{"compound": "Zr4MnRh3", "space_group": "P4/mmm", "system": "Hf substituting for Zr (8-fold site), 1 in 16", "method": "r2SCAN+SOC", "near-Fermi-level density of states (DOS, window half-width ≈ 0.4 eV) [states/eV per atom]": 0.686}
{"compound": "Ti3Pd2PtIn3", "space_group": "P-62m, hexagonal", "method": "WC", "near-Fermi-level density of states (DOS, window half-width ≈ 0.4 eV) [states/eV per atom]": 0.730, "DOS spin polarization near EF [%]": 3.22, "maximum local spin moment [Bohr magnetons]": 0.335}
{"compound": "C15 TaCr2", "system": "Ta-site Bi, 1/8 substitution", "method": "DFT (LDA)", "near-Fermi-level density of states (DOS, window half-width ≈ 0.4 eV) [states/eV per atom]": 1.028}
{"compound": "La2YRh4Sb3", "space_group": "P-4m2, tetragonal", "system": "neutral Rh monovacancy (site 2 of 3), 30 atoms/cell", "method": "r2SCAN+D3(BJ)-ATM", "near-Fermi-level density of states (DOS, window half-width ≈ 0.4 eV) [states/eV per atom]": 0.645}
{"compound": "tetragonal molybdenum digermanide", "method": "LDA (VWN)", "near-Fermi-level density of states (DOS, window half-width ≈ 0.4 eV) [states/eV per atom]": 0.265}
{"compound": "YGa3Al2", "space_group": "P-3m1, trigonal", "method": "DFT-r2SCAN", "near-Fermi-level density of states (DOS, window half-width ≈ 0.4 eV) [states/eV per atom]": 0.219}
{"compound": "Sc4IrCuAuIn", "space_group": "P2/m", "method": "optB88-vdW", "near-Fermi-level density of states (DOS, window half-width ≈ 0.4 eV) [states/eV per atom]": 0.658}
{"compound": "Ti10Al3Sb3", "space_group": "P-62m", "system": "neutral Sb vacancy, 32-atom cell", "method": "DFT-r2SCAN", "near-Fermi-level density of states (DOS, window half-width ≈ 0.4 eV) [states/eV per atom]": 0.923}
{"compound": "BaPd6Sb4", "space_group": "P-6m2, hexagonal", "system": "neutral Sb antisite on the Pd site (11-fold site), 33 atoms/cell", "method": "DFT-PBEsol", "near-Fermi-level density of states (DOS, window half-width ≈ 0.4 eV) [states/eV per atom]": 0.423}
{"compound": "PdPtCuAl", "space_group": "Fmmm, orthorhombic", "method": "r2SCAN+SOC", "near-Fermi-level density of states (DOS, window half-width ≈ 0.4 eV) [states/eV per atom]": 0.252}
{"compound": "Sr3Ag3Zn8", "space_group": "C2/m, monoclinic", "system": "Zn-site Ga (5-fold site), 1/16 substitution", "method": "r2SCAN+D4", "near-Fermi-level density of states (DOS, window half-width ≈ 0.4 eV) [states/eV per atom]": 0.429}
{"compound": "BaFeCuGa5", "space_group": "C2/m, monoclinic", "method": "DFT-PBEsol", "near-Fermi-level density of states (DOS, window half-width ≈ 0.4 eV) [states/eV per atom]": 0.553, "DOS spin polarization near EF [%]": -29.31, "maximum local spin moment [Bohr magnetons]": 0.971, "BaFe2Ga5–BaCu2Ga5 mixing energy (Immm endmembers as reference) [meV/atom]": -8.573}
{"compound": "Sr3Ti2AlO9", "space_group": "P-3m1, trigonal", "system": "Ti-site W, 1/6 substitution", "method": "PBEsol+U", "near-Fermi-level density of states (DOS, window half-width ≈ 0.4 eV) [states/eV per atom]": 0.254}
{"compound": "Zr3Ta5C8", "space_group": "Cm, monoclinic", "system": "neutral Ta monovacancy (site 2 of 5), 48 atoms/cell", "method": "DFT-HSE06", "near-Fermi-level density of states (DOS, window half-width ≈ 0.4 eV) [states/eV per atom]": 0.196}
{"compound": "HfTi7Zn4N4", "space_group": "P-3m1, trigonal", "system": "intermediate pair", "method": "DFT-r2SCAN", "near-Fermi-level density of states (DOS, window half-width ≈ 0.4 eV) [states/eV per atom]": 0.471, "binding energy Eb of the defect pair (negative for attraction) [eV]": -0.027}
{"compound": "Co5Ni3", "space_group": "Cmmm", "method": "N12", "near-Fermi-level density of states (DOS, window half-width ≈ 0.4 eV) [states/eV per atom]": 1.193, "DOS spin polarization near EF [%]": -67.97, "maximum local spin moment [Bohr magnetons]": 1.611}
{"compound": "Zr6Al2P", "space_group": "P31m, trigonal", "system": "neutral Zr antisite on the Al site, 54 atoms/cell", "method": "DFT (LDA)", "near-Fermi-level density of states (DOS, window half-width ≈ 0.4 eV) [states/eV per atom]": 0.953}
{"compound": "Mg5Pt3", "space_group": "P-1, triclinic", "system": "neutral Mg monovacancy (site 2 of 3), 32 atoms/cell", "method": "DFT-HSE06", "near-Fermi-level density of states (DOS, window half-width ≈ 0.4 eV) [states/eV per atom]": 0.289}
{"compound": "Co3Al3Si4", "space_group": "Im-3m, cubic", "system": "Al-site Sn, 1/12 substitution", "method": "DFT-PBEsol", "near-Fermi-level density of states (DOS, window half-width ≈ 0.4 eV) [states/eV per atom]": 0.293}
{"compound": "La4SnSbSe2", "space_group": "P2/m", "system": "neutral Sn vacancy, 32-atom cell", "method": "r2SCAN+D3(BJ)+SOC", "near-Fermi-level density of states (DOS, window half-width ≈ 0.4 eV) [states/eV per atom]": 0.459}
{"compound": "CaPt3P", "space_group": "Pm", "system": "neutral Pt-on-Ca antisite, 30-atom cell", "method": "DFT-HSE06", "near-Fermi-level density of states (DOS, window half-width ≈ 0.4 eV) [states/eV per atom]": 0.304}
{"compound": "HfTi2VN4", "space_group": "P4mm, tetragonal", "system": "Ti-site Zr (site 1 of 2), 1/8 substitution", "method": "DFT-r2SCAN", "near-Fermi-level density of states (DOS, window half-width ≈ 0.4 eV) [states/eV per atom]": 0.537}
{"compound": "L21 CrCo2In", "system": "In-site Tl, 1/8 substitution", "method": "DFT-HSE06", "near-Fermi-level density of states (DOS, window half-width ≈ 0.4 eV) [states/eV per atom]": 0.446, "DOS spin polarization near EF [%]": 6.05, "net spin magnetic moment per cell [Bohr magnetons]": 53.15, "maximum local spin moment [Bohr magnetons]": 3.247}
{"compound": "V6WGe", "space_group": "Pm-3, cubic", "method": "TM", "near-Fermi-level density of states (DOS, window half-width ≈ 0.4 eV) [states/eV per atom]": 0.921}
{"compound": "CaMg4Ir", "space_group": "Pmma, orthorhombic", "method": "HISS", "near-Fermi-level density of states (DOS, window half-width ≈ 0.4 eV) [states/eV per atom]": 0.402}
{"compound": "Sn6Ge9Si", "space_group": "Cm", "system": "neutral Sn vacancy (site 1 of 6), 32-atom cell", "method": "DFT (LDA)", "near-Fermi-level density of states (DOS, window half-width ≈ 0.4 eV) [states/eV per atom]": 0.200}
{"compound": "Ba2BiSb3", "space_group": "C2/m, monoclinic", "method": "rev-vdW-DF2", "near-Fermi-level density of states (DOS, window half-width ≈ 0.4 eV) [states/eV per atom]": 0.462}
{"compound": "Al4Hf2NbC6", "space_group": "R-3m, rhombohedral", "system": "Hf-site W, 1/8 substitution", "method": "BEEF-vdW", "near-Fermi-level density of states (DOS, window half-width ≈ 0.4 eV) [states/eV per atom]": 0.184}
{"compound": "Fe11Si", "space_group": "C2/m", "system": "Os substituting for Fe (site 1 of 5), 1 in 33", "method": "HSEsol", "near-Fermi-level density of states (DOS, window half-width ≈ 0.4 eV) [states/eV per atom]": 0.386, "DOS spin polarization near EF [%]": -38.83, "net spin magnetic moment per cell [Bohr magnetons]": 90.32, "maximum local spin moment [Bohr magnetons]": 3.084}
{"compound": "SrLaTi2O6", "space_group": "I-42m, tetragonal", "system": "neutral La monovacancy, 40 atoms/cell", "method": "DFT-PBEsol", "remark": "doubtful: the average over energy may be far from the value at the Fermi level itself, and can even change the other way", "near-Fermi-level density of states (DOS, window half-width ≈ 0.4 eV) [states/eV per atom]": 0.171}
{"compound": "ScRh2Ni", "space_group": "P4/mmm, tetragonal", "system": "Ni-site Cu, 1/8 substitution", "method": "optB88-vdW", "near-Fermi-level density of states (DOS, window half-width ≈ 0.4 eV) [states/eV per atom]": 1.060}
{"compound": "ScIr2In", "space_group": "P4/mmm, tetragonal", "system": "Ir-site Ag, 1/16 substitution", "method": "r2SCAN+SOC", "near-Fermi-level density of states (DOS, window half-width ≈ 0.4 eV) [states/eV per atom]": 0.281}